GeSe, 2D sheet
functional: PBEsol
ionization energy: 4.28 eV

trigonal Mn₃PtAu₂Sb₃ (space group P3m1), at the lattice parameters of Mn₃PtNi₂Sb₃
functional: LDA
density of states within about 0.2 eV of the Fermi level: 0.502 states/eV per atom
spin polarisation near the Fermi level: -35.27 %
largest spin moment on one atom: 4.000 μB